Calculated properties

| formula | symmetry | system | method | result |
|---|---|---|---|---|
| famatinite Cu3SbS4 | - | silicon dopant on a sulfur site (SiS), on 1 of 16 sublattice sites | r2SCAN | DOS near EF (about ±0.4 eV) 0.309 states/eV per atom |
| Zr3Pd3Zn2Al | Cm | - | r2SCAN | DOS near EF (about ±0.4 eV) 0.621 states/eV per atom |
| Ga6PSb5 | Pm | Ge substituting for Ga (site 2 of 6), 1 in 12 | LDA | DOS near EF (about ±0.4 eV) 0.097 states/eV per atom |
| SrPdSb | P63/mmc | Ag substituting for Pd, 1 in 12 | PBEsol | DOS near EF (about ±0.4 eV) 0.562 states/eV per atom |
| Bi2Te3-type In2Te3 | R-3m | Se substituting for In, 1 in 14 | HSE12s | DOS near EF (about ±0.4 eV) 0.153 states/eV per atom |
| Y5Si3 | Fmmm, #69 | aluminum dopant on a silicon site (AlSi) (10-fold site), on 1 of 12 sublattice sites | r2SCAN | DOS near EF (about ±0.4 eV) 0.960 states/eV per atom |
| V4Mo3Fe | P4/mmm, #123 | - | optPBE-vdW | DOS near EF (about ±0.4 eV) 0.818 states/eV per atom; spin polarization around the Fermi energy 13.29 %; maximum spin magnetic moment on a single atom 1.027 μ_B |
| V12AuSi3 | Pmmm, #47 | - | SG4 | DOS near EF (about ±0.4 eV) 1.212 states/eV per atom |